Simulation summary

According to r2SCAN, an In atom (neighbours O at 2.11, 2.11, 2.12, 2.18 and 2.18 Å; nearest metal Zn at 3.02 Å; 2.19 Å from the defect) at an O vacancy (charge +2; the missing O was bonded to 2 In and 2 Zn; nearest metals Zn at 2.1 Å, In at 2.2 Å, In at 2.3 Å, Zn at 2.4 Å and Zn at 3.2 Å) in a-InGaZnO (In:Ga:Zn = 5:1:6) (remark: not checked against measurements; a learned potential made the glass; without the cell's charged background, about 0.2 eV higher per unit of positive charge; with the core hole its sign may differ) has an initial-state ΔBE(In 1s) vs. the In mean in the defect-free film of 0.13 eV and an In 1s binding energy shift in the initial-state approximation, relative to the same atom without the defect of 0.57 eV.

At the r2SCAN level, I(i) in platinum (Fm-3m) (another low-energy configuration, I with 6 neighboring Pt, 1.97 Å from the closest Pt site of the perfect crystal) (remark: run without spin, though r2SCAN would give the crystal moments) shows a ħω_min of the three I normal modes (frozen host) of 27 meV, a second-lowest of the three local vibrational mode energies of I (host atoms fixed) of 27 meV and a ħω_max of the three I modes (fixed host) of 27 meV.

At the rev-vdW-DF2 level, SiH3SiH2SiH2 adsorbed on (100)-oriented CoSi with Co/Si termination after predeposition of 13.7 Si atoms/nm² (simulation cell of 1.17 nm² in the surface plane) shows a shortest Si(adsorbate)–Si(surface) bond length of 2.35 Å, a Si–H bond distance in the adsorbate of 1.50 Å and a silicon–silicon bond length in the adsorbate of 2.35 Å.

At the PBEsol on r²SCAN geometries level, W hopping between interstitial positions in trimolybdenum silicide (Pm-3n) (remark: not checked against measurements) shows an activation energy for migration in three dimensions of 1.52 eV, a dissolution energy of W at the rate-limiting saddle point (reference: bulk tungsten) of 9.23 eV, a relative energy of the true interstitial configuration, referenced to the most stable configuration with the atom on a host site of 0.81 eV and a migration barrier for purely interstitial diffusion, without occupying a host lattice site of 1.08 eV.

At the rev-vdW-DF2 level, the band of the bend of OH bonded to Ga and In (the highest in wavenumber of 4 such; one mode per cell) at the reacting site before the step O-H* + WF6 → O-WF5* + HF on amorphous InGaZnO4 with 6.9 OH per nm² (1.2 nm² cell) (remark: not checked against measurements; one small patch, and a learned potential made the glass) shows an I_IR per cell (E ⊥ surface) of 4.8 km/mol.

According to r2SCAN, the La(Ca)-Na(Ca) complex in fluorite calcium fluoride (energetically preferred configuration in each charge state) (remark: the supercell may bias an open shell's anisotropy; not checked against measurements) has an algebraically smallest eigenvalue of P_ij, the elastic dipole tensor, in the +1 charge state with E_F at the valence-band edge (positive if the crystal expands) of 3.7 eV, an elastic dipole P_mid (intermediate eigenvalue, positive for outward expansion of the crystal), charge +1, E_F = VBM of 8.1 eV and a P_max(q = +1, E_F = E_VBM), largest eigenvalue of the elastic dipole tensor (positive = expansion) of 8.3 eV.

According to ωB97M-V/SMD//B3LYP-D4, the cleavage of the Ta–O bond by NH3 in water for the TaO(OH)2-OTaO(OH)2 cluster model of Ta2O5 (3 additional explicit water molecules, 1 M etchant, pathway in which the metal first binds the incoming group) (remark: this method missed its lab check; the metal has fewer neighbors than in many solids, so may react far more easily than its film; the metal may hold too few waters; ωB97M-V's barriers on metals are below measured ones; forms with a further bridge, which can be much lower, were left out) has a gas-phase electronic term ΔE‡_gas of the Gibbs energy of activation at 25 °C of 118.1 kJ mol⁻¹, a continuum solvation correction ΔΔG_solv to the free-energy barrier at 25 °C of -56.4 kJ mol⁻¹, a zero-point vibrational energy (ZPVE) contribution to the Gibbs energy of activation at 25 °C of 3.9 kJ mol⁻¹ and a thermal enthalpy term in the activation free energy at 25 °C of -3.8 kJ mol⁻¹.

At the PW6B95-D3(BJ)//ωB97X-D3(BJ) level, the pre-reactive complex for the protonolysis reaction TiF4 + CH3SH → Ti(CH3S)F3 + HF in the gas phase (2S+1 = 1) (remark: not checked against measurements) shows a H_rel (298 K, separated reactants as zero) of -36.5 kJ mol⁻¹.

According to r2SCAN, heavily carbon-doped InN (P63mc, 6.25% of the indium replaced, 2.0×10²¹ dopant atoms/cm³) (periodic array of neutral dopants, at the undoped r2SCAN lattice, site symmetry m) (remark: not checked against measurements; the host is distorted throughout the cell) has a shift of the Fermi level relative to the conduction band edge due to spin-orbit coupling (rigid-band undoped host, same electron count) of -0.002 eV.

According to r²SCAN molecular dynamics, one impact of a neutral 25 eV He atom on reorganized amorphous Si3N4 network with fluorine and NH present (perpendicular incidence, path 1.77 Å from H lying 0.7 Å above the top and 1.30 Å from N lying at the top itself, slab temperature 0 K, depths referenced to the highest host atom, positive downward) (remark: one trajectory, not a mean; a learned potential made the glass) has a projectile d_NN (t = 0.4 fs) of 2.80 Å, a projectile d_NN (t = 2.2 fs) of 2.33 Å, a projectile d_NN (t = 4.1 fs) of 1.97 Å, a projectile d_NN (t = 6 fs) of 1.58 Å, a projectile d_NN (t = 8.1 fs) of 1.42 Å and a projectile d_NN (t = 10.3 fs) of 1.17 Å.

At the r²SCAN+rVV10 level, the etch step (*Ge)3Ge(OH) + H2O(g) + H2O(g) → (*Ge)2Ge(OH)2 + *GeH + H2O(g) (H2O breaking the Ge-Ge back bond, with a second H2O as the proton's relay) on slab of Ge(111) whose top-layer atoms are each capped with one H (periodic slab with a lateral area of 1.25 nm²) (remark: its k-points omit Γ, so the gap may be too wide) shows a lowest unoccupied energy level of the slab relative to vacuum after the reaction step and removal of any gaseous product of -3.30 eV.

At the rev-vdW-DF2 level, an ordered monolayer of the phosphonic acid C11H25O3P (R-PO(OH)2 → RPO3H* + ½ H2, R = undecyl) on pristine (111) facet of Au (remark: this kind of calculation missed its lab check; without the herringbone reconstruction) shows a grafting density σ with minimum energy per molecule (σ = 3.43, 3.92 or 4.58) of 4.58 molecules/nm².

At the HSE06 level, interstitial O in amorphous In-Ga-Zn-O with an In:Ga:Zn atomic ratio of 3:1:1 (site hosting a peroxo group at defect charge 0, one O having In neighbors at 2.23 and 2.26 Å, its partner In at 2.08 Å and Ga at 2.14 Å) (remark: a learned potential made the glass; not checked against measurements, and a related check on crystals missed; a single hole may be bound too weakly; one site in one model; includes a lasting rearrangement of the glass) shows a defect correlation energy U_eff of -1.18 eV.

At the LDA + Kubo-Greenwood on PBEsol geometries level, S randomly substituted for Cu in copper (Fm-3m) (c = 12.0/100 per lattice site, no phonons, direction-averaged) shows a residual resistivity ρ_0 of 115 μΩ·cm and a residual resistivity per unit defect concentration of 9.6 μΩ cm per % of sites.

According to r²SCAN-D4/SMD//B3LYP-D4, rupture of the Si–Ge linkage of Si(GeH3)(OH)2-GeH3 (a molecular model of SiGe) on attack by HF together with HCl in water (associative reaction path, 1 M etchant as a preformed complex, 3 added explicit waters) (remark: this method missed its lab check; ωB97M-V's barriers for Ge and SiGe are far above those from measured etch rates) has a log10 of the pseudo-first-order Eyring rate constant per bond in s⁻¹ at 25 °C and 1 mol/L preassociated etchant of 0.2.

At the r²SCAN on HSE06 geometries level, the N(O)-N(O) complex in tetragonal germanium dioxide (charge -1, spin 1/2, about C1 symmetry, nucleus: Ge with 5 O at 1.87 to 1.93 Å and 1 N at 1.90 Å, 1.9 Å from the atom with the most spin) (remark: the isotropic part lacks core polarization) shows an isotropic ⁷³Ge hyperfine constant of 17.8 MHz and a ⁷³Ge anisotropic hf coupling A_aniso (A∥ = A_iso + 2A_aniso) of 0.48 MHz.

At the G0W0@ωB97X-D3(BJ)//ωB97X-D3(BJ) level, gaseous MoF4(OH) (name: tetrafluoro(hydroxo)molybdenum) (remark: not checked against measurements) shows an E_B of occupied level 19 (numbered from the HOMO, degenerate levels grouped) of 37.5 eV.

According to r2SCAN, an In atom (bonded to 5 O; 2.59 Å from the defect) at interstitial H (charge -1; as a hydroxyl; nearest metals Zn at 2.5 Å, Zn at 2.5 Å, In at 2.6 Å, In at 2.9 Å and In at 3.1 Å) in a-InZnO (In:Zn = 1:1) (remark: such values missed their lab check, which had only other elements; a learned potential made the glass; it may ionize in a larger cell; metals trap two of the electrons, and in HSE06 such forms are almost never as stable as charge +1; includes a lasting rearrangement of the glass) has a nuclear quadrupole interaction constant C_Q(¹¹⁵In) of -216 MHz and an asymmetry parameter of the nuclear quadrupole interaction of 0.29.

According to HISS, Si dangling bond back-bonded to two Si and one O near the interface of the HfO2/SiO2/Si(001) stack (0.5 Å into the Si from interface 4, the lower (001) face of Si against SiO2, total charge 0, reaction: Si• + H2 → Si-H + H) (remark: one path at one site in one model; the same calculation in HSE06 missed its lab check) has an E(separated products) − E(separated reactants) of 0.82 eV.

According to DD-PBE0 on HSE06 geometries, Ga on Sn's site next to In on Sn's site in rutile SnO2 (P42/mnm) (charge -1, spin 1/2, about Cs symmetry, nucleus: O with 1 Ga at 2.13 Å, 1 Sn at 2.16 Å and 1 In at 2.28 Å, with the most spin) has an isotropic hyperfine interaction with the oxygen-17 nucleus of -50.8 MHz, a ¹⁷O anisotropic HFCC A_aniso (A∥ = A_iso + 2A_aniso) of -133 MHz, an e²qQ/h for ¹⁷O of -13.8 MHz and a spin-up minus spin-down electron count in the atom's Voronoi cell of 0.915 electrons.

According to DD-PBE0 on HSE06 geometries, the N(O)-N(O) complex in hafnium oxide (Pca21) (charge +3, spin 1/2, on the O site with 3 Hf at a mean 2.10 Å and the O site with 4 Hf at a mean 2.18 Å, about C1 symmetry, nucleus: Hf with 5 O at 1.96 to 2.16 Å and 2 N at 2.24 to 2.40 Å, 2.4 Å from the atom with the most spin) (remark: the electron may be partly the host's own) has a spin-up minus spin-down electron count in the atom's Voronoi cell of 0.051 electrons.

According to TASK on r²SCAN geometries, heavily beryllium-doped BAs (F-43m, 1.1×10²¹ dopant atoms/cm³ on 3.12% of the boron sites) (periodically repeated neutral dopants, lattice constants fixed at the undoped r2SCAN values, no SOC) (remark: not checked against measurements) has an E_VBM − E_F (pristine host, rigid bands, equal hole concentration) of 0.440 eV and a N(E_F) of the undoped host with rigid bands at the same hole concentration of 4.2e+21 per eV per cm³.

According to HSE06 on r²SCAN geometries, an O atom (neighbours Ga at 1.80 Å (which has 4 O), Zn at 1.91 Å (4 O), Ga at 1.97 Å (4 O); 2.47 Å from the defect) at interstitial H (charge -1; as H on metal; nearest metals Ga at 1.6 Å, Zn at 2.1 Å, In at 2.8 Å, Zn at 3.0 Å and Zn at 3.2 Å) in a-InGaZnO (In:Ga:Zn = 1:2:1) (remark: such values missed their lab check; a learned potential made the glass; usually not the lowest form at this charge) has a ¹⁷O C_Q of 5.30 MHz and an asymmetry parameter of the nuclear quadrupole interaction of 0.46.

At the HSE06 level, Zr on Al's site next to interstitial H in alpha-Al2O3 (R-3c) (charge -2, spin 1, about C3 symmetry, nucleus: Al with 6 O at 1.83 to 2.02 Å, 3.44 Å from the atom with the most spin, mean of 3 alike) (remark: the isotropic part lacks core polarization) shows an isotropic component of the aluminum-27 hyperfine interaction of 5.73 MHz and a ²⁷Al dipolar hyperfine coupling b (A_∥ = a_iso + 2b) of 0.51 MHz.